## Al2Rh6B in Fm-3m, No. 225
PBEsol results
bulk modulus B: 240 GPa

## SnPdPtMg in Pmmm, No. 47
PBEsol results
bulk modulus B: 139 GPa

## Ni4Ta in I4/m, No. 87
MACE-MPA-0 (machine-learned potential) results
bulk modulus B: 199 GPa

## CuRbS in P63/mmc, No. 194
PET-OMat-S (machine-learned potential) results
bulk modulus B: 40 GPa

## Bi4Se4I3Br in Cm, No. 8
PET-OMat-S+D3(BJ) (machine-learned potential) results
bulk modulus B: 18 GPa

## Zr4Hf2BC3 in C2, No. 5
PBEsol results
remark: doubtful: it relaxed to a cell whose proportions differ from the given one's by over 8%
bulk modulus B: 165 GPa

## Zr2ScMg in Pmm2, No. 25
SevenNet-l3i5 (machine-learned potential) results
bulk modulus B: 54 GPa

## SnAu4Sc in F-43m, No. 216
PET-MAD-S 1.6 (machine-learned potential) results
bulk modulus B: 104 GPa

## AuAgRb2Te2 in P-6m2, No. 187
MACE-MPA-0 (machine-learned potential) results
bulk modulus B: 24 GPa

## Pt3Ca2Si in R-3m, No. 166
PBEsol results
bulk modulus B: 138 GPa

## SnCuNi2 in I4/mmm, No. 139
PBEsol results
bulk modulus B: 174 GPa

## AlIrHfMg in F-43m, No. 216
PBEsol+D3(BJ)-ATM results
bulk modulus B: 166 GPa

## ordered Mg1.75Zn0.25Sn in P-43m, No. 215
PBEsol results
bulk modulus B: 45 GPa

## ordered Ga0.4Sc0.6N in C2/m, No. 12
PBEsol results
bulk modulus B: 212 GPa

## ordered Mg0.2Zn0.8S in R3m, No. 160
PET-OMAD-S+D3(BJ) (machine-learned potential) results
bulk modulus B: 76 GPa

## CaSeO4 in I41/amd, No. 141
PET-OMAD-S (machine-learned potential) results
bulk modulus B: 71 GPa

## tetragonal PdBi2
PBEsol results
bulk modulus B: 67 GPa

## W2RuCuAl8 in P312
PBEsol results
bulk modulus B: 151 GPa

## In3ScAl2Sb6 in Pmm2
SevenNet-0 (machine-learned potential) results
bulk modulus B: 42 GPa

## Ga2MgSeS2Te in P1, No. 1
PBEsol results
bulk modulus B: 37 GPa

## Cd6SSe2Te3 in Pm, No. 6
MACE-MPA-0 (machine-learned potential) results
bulk modulus B: 38 GPa

## GaP in Cmc21, No. 36
PBEsol results
bulk modulus B: 85 GPa
observed: GaP (cubic, F-43m): bulk modulus 89 GPa

## AlIn4AuTe8 in P-42m, No. 111
PET-OMAD-S (machine-learned potential) results
bulk modulus B: 26 GPa

## GaNi6Nb in P4/mmm, No. 123
MACE-MPA-0 (machine-learned potential) results
bulk modulus B: 197 GPa

## ZrHf3C in Pm-3m, No. 221
PBEsol results
bulk modulus B: 145 GPa

## Au2KP2 in I4/mmm, No. 139
PBEsol results
bulk modulus B: 83 GPa

## Al2GaIn2P5 in I-4m2, No. 119
PBEsol results
bulk modulus B: 78 GPa

## Ba4SeSH4 in Cmmm, No. 65
optB88-vdW results
bulk modulus B: 37 GPa

## BiGaCdTe2Se2 in C2, No. 5
PBEsol results
bulk modulus B: 34 GPa

## ZnMoNbTi in P4mm, No. 99
PET-OMat-S (machine-learned potential) results
bulk modulus B: 142 GPa

## BeO in Pm-3n
LDA results
bulk modulus B: 185 GPa
observed: BeO (wurtzite, P63mc): bulk modulus 220.1 GPa

## Zn2MgSr in R-3m, No. 166
MACE-MPA-0 (machine-learned potential) results
bulk modulus B: 31 GPa